Simulation summary

Crystal & System & Theory & Remark & Quadrupole coupling C_Q of ¹⁷O [MHz] & Field-gradient asymmetry η \\
\hline
amorphous InGaZnO4 (cooled at 270 K/ps) & O atom (bonded to 2 In and 1 Ga; 3.07 Å from the defect) at interstitial H (charge +1; as a hydroxyl; nearest metals Zn at 2.6 Å, In at 2.6 Å, In at 2.7 Å, Ga at 3.4 Å and Ga at 3.4 Å) & DFT-r2SCAN & such values missed their lab check; a learned potential made the glass & 5.51 & 0.13 \\